[r2SCAN] Ag2ICl (P4/mmm) (remark: doubtful: the cell and its end members may not have kept one structure): ΔH_mix relative to AgCl (Fm-3m) and AgI (Fm-3m) = 23.79 meV/atom